First-principles data

Task: estimate the r²SCAN result for V2GaBiO8 (P-3m1, #164).
Answer: minimum vanadium–oxygen bond distance d_min 1.62 angstrom, minimum gallium–oxygen bond distance d_min 1.96 angstrom and minimum bismuth–oxygen bond distance d_min 2.41 angstrom